* NiAs-type PtBi: MACE-MPA-0 (machine-learned potential) (remark: without LO-TO splitting) highest-frequency Γ mode without LO–TO splitting 139 cm-1
* NbW3Se8 (space group Imm2), biaxially strained by -2% in the (010) plane: LDA (remark: doubtful) N(E) within ~0.4 eV of EF 0.284 states/eV per atom
* Ta2Se8I (space group I422): TPSS (remark: doubtful: it includes the strain energy of another functional's geometry) E_form -0.56 eV/atom
* ordered Sn0.25Si0.25Ge0.5 (space group C2/m), biaxially strained by +2% in the (001) plane: HSE06 calculated Eg^dir 0.334 eV